First-principles data

| Compound | Space group | Method | Result |
|---|---|---|---|
| Hg2Ag2I3 | C2/m | r2SCAN+rVV10 | density of states at the Fermi energy including spin-orbit interaction 0.12 per eV per atom |
| WNiRh2 | Pmmn | DFT-r2SCAN | density of states at the Fermi energy including spin-orbit interaction 0.68 per eV per atom; cohesive energy per atom with spin-orbit coupling (SOC) 5.89 eV/atom |
| IrMnCrTi | F-43m | DFT-r2SCAN | density of states at the Fermi energy including spin-orbit interaction 0.04 per eV per atom; cohesive energy per atom with spin-orbit coupling (SOC) 4.95 eV/atom |
| Fe3Ta7B8 | P6/mmm | DFT-r2SCAN | density of states at the Fermi energy including spin-orbit interaction 0.24 per eV per atom; cohesive energy per atom with spin-orbit coupling (SOC) 7.18 eV/atom |